We ran HSE06 on GeSiB38As38 (P3) and found that its theoretical band gap Eg is 1.75 eV.

When Ag2ZnO2 (C2/c) is calculated with HSE06, the theoretical band gap Eg is 1.38 eV.